Calculated properties

formula, symmetry, case, theory, remark, result
Co (cobalt metal), P63/mmc, "(0001) cleavage through a layer of substitutional V on Co sites, V areal density 4.78 nm⁻², i.e. 1 per 4 in-plane primitive cells, uncharged cell, interlayer spacing 1.98 Å at the cut", DFT-PBEsol, -, largest local moment μ_max for a cleavage gap opened by 0.25 Å without relaxation 1.67 μ_B; largest local moment μ_max for a cleavage gap opened by 0.45 Å without relaxation 1.73 μ_B; largest local moment μ_max for a cleavage gap opened by 0.55 Å without relaxation 1.74 μ_B; largest local moment μ_max for a cleavage gap opened by 0.65 Å without relaxation 1.75 μ_B; largest local moment μ_max for a cleavage gap opened by 0.9 Å without relaxation 1.77 μ_B; largest local moment μ_max for a cleavage gap opened by 1.4 Å without relaxation 1.78 μ_B
Rh (elemental rhodium), Fm-3m, "isolated 0.44 nm thick (111) slab, 2 monolayers", PBEsol on rescaled r²SCAN geometries, the relaxation wasn't fully converged, highest atom-resolved magnetic moment 0.00 μ_B